Computed values

isolated slab with 6 metal-atom layers built from bulk ferroelectric Pca21 Hf$_{0.5}$Zr$_{0.5}$O$_{2}$ in the (001) orientation, polarization along c, Hf and Zr on alternating planes, (1×2) surface cell of 53 Å² with 3 extra F⁻ on the positive side and 3 F on O sites on the negative side by HSE06 on r2SCAN+rVV10 geometries (remark: not checked against measurements; it may have no barrier to the lower form; only metastable) -> vacuum level at the polarization's positive face minus that at its negative face -0.11 eV
isolated slab with 6 metal-atom layers built from bulk ferroelectric Pca21 ZrO$_{2}$ in the (001) orientation, polar axis c, with 2 × (OH⁻ added on the positive face and H⁺ added on the negative face) per 27 Å² cell, faces named by its polarization as cut by r2SCAN+rVV10 (remark: not checked against measurements; the film left that phase as it relaxed, and what it became depends on the search; sensitive to the arrangement of H) -> vacuum level at the polarization's positive face minus that at its negative face 0.00 eV
isolated HfO$_{2}$(101) slab of 6 cation layers cleaved from the bulk polar orthorhombic Pmn21 phase, Miller indices based on a 3.4 × 5.1 × 3.8 Å unit cell, F⁻ adsorption on the positive face and F-for-O substitution on the negative face, 1 of each per 26 Å² surface cell by r2SCAN+rVV10 (remark: not checked against measurements; it may have no barrier to the lower form; only metastable) -> vacuum level at the polarization's positive face minus that at its negative face 0.00 eV